Computed values

| compound | system | functional | remark | ¹⁷O C_Q [MHz] |
|---|---|---|---|---|
| InGaZnO4 with an amorphous structure | O atom (bonded to 2 In, 1 Ga and 1 Zn at 2.05 to 2.19 Å), melt-quench model no. 3, without defects | HSE06 on r2SCAN geometries | such values missed their lab check; a learned potential made the glass | -1.59 |